{"compound": "silicon dangling bond backed by one germanium, one oxygen and one silicon atom near the interface of HfO2/SiO2 on Si0.75Ge0.25(001) strained to the silicon lattice", "system": "0.6 Å into the Si0.75Ge0.25 from interface 1, the upper (001) face of Si0.75Ge0.25 against SiO2, total charge 0, reaction: Si-H + H2O → Si-OH + H2", "method": "HSE06", "remark": "one path at one site in one model; the products have a lower arrangement; not checked against measurements", "reverse barrier [eV]": 1.54}
{"compound": "Si(111), with one Cl on each top Si atom", "system": "etch step (*Si)3SiCl + Cl(g) → (*Si)2SiCl2 + *Si• (Cl• breaking the Si-Si back bond), 1.15 nm² cell", "method": "RPBE//r2SCAN+rVV10", "remark": "r2SCAN+rVV10 missed its lab check on barriers; its electronic state is in doubt; semilocal DFT tends to lower or remove radicals' barriers; the etchant has already bound at the start; the saddle covers only part of the step; the saddle may be that of another motion", "reverse barrier [eV]": -0.05}